Calculated properties

compound; symmetry; system; functional; remark; surface energy γ [J m⁻²]
InPd₄Y₅; P4/mmm; (110) face, slab thickness = 4.9 Å; DFT (PBEsol); -; 1.1
SnZnTi₂; I4/mmm; (100) face, slab thickness = 4.0 Å; r²SCAN+D3(BJ); -; 1.8
CoAgCu5; R3m; (11-20) surface, 3.9 Å film; EAM (force field); -; 1.6
YbBr₂ (ytterbium(II) bromide); Pbcn; (001) face, slab thickness = 10.8 Å; TM; doubtful: it includes the strain energy of another functional's geometry; 0.4
CoFe₃Ta₂; P6₃/mmc; (10-10) face, slab thickness = 8.1 Å; hybrid DFT (HSE06); doubtful: it includes the strain energy of another functional's geometry; 2.5
AuHfN; Pmmn; (010) face, slab thickness = 10.1 Å; hybrid DFT (HSE06); doubtful: it includes the strain energy of another functional's geometry; 1.5
In₄Rh₂IrBa; R-3m; (10-10) face, slab thickness = 5.2 Å; DFT (LDA); doubtful: it includes the strain energy of another functional's geometry; 1.2
AlWO₄; P2₁/c; (010) face, slab thickness = 4.5 Å; PET-MAD-S 1.6 (machine-learned potential); -; 1.1